DFT results

## PbGeSi4N8 [I-4, No. 82]
HSE06 results
density: 5.522 g/cm³
mean distance to the nearest neighbour: 1.762 Å
lattice constant a: 6.666 Å
lattice constant c: 6.824 Å
mean distance from the Pb site to its 4 nearest neighbours: 2.057 Å

## Ta3Fe [Pm-3n]
r2SCAN results
density: 15.41 g/cm³
mean distance to the nearest neighbour: 2.601 Å
lattice constant a: 5.053 Å
mean distance from the Fe site to its 12 nearest neighbours: 2.825 Å

## Mg-Hf-Nb compound Mg2Hf2Nb [I4/mmm, No. 139]
r2SCAN results
density: 7.745 g/cm³
mean distance to the nearest neighbour: 3.018 Å
lattice constant a: 3.018 Å
lattice constant c: 23.47 Å
mean distance from the Nb site to its 12 nearest neighbours: 3.034 Å

## In6C3N2 [R-3m, No. 166]
r2SCAN results
density: 6.844 g/cm³
mean distance to the nearest neighbour: 2.174 Å
lattice constant a: 3.674 Å
lattice constant c: 46.88 Å
mean distance from the In site to its first shell of neighbours: 2.194 Å

## FeIn4 [Im-3m]
r2SCAN results
density: 7.599 g/cm³
mean distance to the nearest neighbour: 2.634 Å
lattice constant a: 6.083 Å
mean distance from the Fe site to its 8 nearest neighbours: 2.634 Å

## Ga5N2PAs2 [R3m, No. 160]
r2SCAN results
density: 5.297 g/cm³
mean distance to the nearest neighbour: 2.161 Å
lattice constant a: 3.663 Å
lattice constant c: 45.12 Å
mean distance from the Ga site to its first shell of neighbours: 2.262 Å

## aluminum nitride (AlN) [P6_3/mmc, No. 194]
r2SCAN+rVV10 results
density: 2.230 g/cm³
mean distance to the nearest neighbour: 1.792 Å
lattice constant a: 3.104 Å
lattice constant c: 7.317 Å
mean distance from the Al site to its 3 nearest neighbours: 1.792 Å
lab value: AlN (graphite-like (g-AlN), P63/mmc): a = 3.08 Å (film, few-monolayer epitaxial layer on nitrided Si(111)); AlN (phase not stated): density 3.26 g/cm³ (298 K, hexagonal)

## francium nickel hydride Fr2NiH4 [I4/mmm, No. 139]
HSE06 results
density: 4.899 g/cm³
mean distance to the nearest neighbour: 2.007 Å
lattice constant a: 6.367 Å
lattice constant c: 8.507 Å
mean distance from the Ni site to its 4 nearest neighbours: 1.538 Å